{"compound": "LaPaSi2O8", "space_group": "I-4m2", "method": "r2SCAN meta-GGA", "nearest neighbours (Si–O) [Å]": 1.63, "nearest neighbours (Pa–O) [Å]": 2.30, "nearest neighbours (La–O) [Å]": 2.39}
{"compound": "Nb6MoRu5", "space_group": "Immm", "method": "r2SCAN meta-GGA", "electrons per atom (filled shells, Nb 4d)": 4.0, "band centre from the Fermi level (filled shells, Nb 4d) [eV]": -3.32, "electrons per atom (filled shells, Mo 4d)": 5.4, "band centre from the Fermi level (filled shells, Mo 4d) [eV]": -2.84, "electrons per atom (filled shells, Ru 4d)": 7.2, "band centre from the Fermi level (filled shells, Ru 4d) [eV]": -3.43}
{"compound": "C24H20BrNO3", "space_group": "P1", "method": "r2SCAN+rVV10", "mean electron mass [m_e]": 4.80}
{"compound": "Y4Ru2Pt", "space_group": "R-3m", "method": "r2SCAN meta-GGA", "mean Bader charge (Y) [e]": 1.49, "mean Bader charge (Ru) [e]": -2.10, "mean Bader charge (Pt) [e]": -1.77}
{"compound": "LaYGe", "space_group": "I4/mmm", "method": "r2SCAN meta-GGA", "reflectance (450 nm) [%]": 41, "reflectance (550 nm) [%]": 47, "reflectance (633 nm) [%]": 51, "reflectance (650 nm) [%]": 51}
{"compound": "Ac2C2I", "space_group": "C2/c", "method": "r2SCAN+rVV10", "unscreened plasma energy of free electrons [eV]": 2.60, "least unscreened plasma energy over polarisations [eV]": 0.53, "lowest plasmon [eV]": 10.42, "sunlight absorbed by an opaque piece [%]": 57, "daylight through a 10 nm film [%]": 39, "width of hyperbolic range [eV]": 0.60}
{"compound": "Sr2Mg2Ag15", "space_group": "R-3m", "method": "r2SCAN meta-GGA", "reflectance (450 nm) [%]": 83, "reflectance (550 nm) [%]": 87, "reflectance (633 nm) [%]": 89, "reflectance (650 nm) [%]": 89}
{"compound": "C8H12I2Se", "space_group": "C2/c", "method": "r2SCAN+rVV10", "nearest neighbours (C–H) [Å]": 1.09, "nearest neighbours (C–Se) [Å]": 1.98, "nearest neighbours (C–I) [Å]": 2.24}